First-principles data

1. Sb1 Sc1 Zr2 (Cmcm): DFT (r2SCAN) density of states at the Fermi energy including spin-orbit interaction 0.89 per eV per atom
2. Sc2Sb (I4/mmm): DFT (r2SCAN) density of states at the Fermi energy including spin-orbit interaction 0.87 per eV per atom
3. Bi1 Sb1 Sr1 (Cmcm): r2SCAN+rVV10 density of states at the Fermi energy including spin-orbit interaction 0.30 per eV per atom
4. Gd1 Pu1 Se2 (R-3m): r2SCAN+rVV10 density of states at the Fermi energy including spin-orbit interaction 1.00 per eV per atom
5. Hf1 Pd6 Pt5 (Immm): DFT (r2SCAN) density of states at the Fermi energy including spin-orbit interaction 1.08 per eV per atom
6. TiTe (Pnma): DFT (r2SCAN) density of states at the Fermi energy including spin-orbit interaction 0.54 per eV per atom
7. TiPd3Pt6 (P21/m): DFT (r2SCAN) density of states at the Fermi energy including spin-orbit interaction 1.00 per eV per atom
8. As1 Bi2 P1 Zr4 (P-3m1): DFT (r2SCAN) density of states at the Fermi energy including spin-orbit interaction 0.28 per eV per atom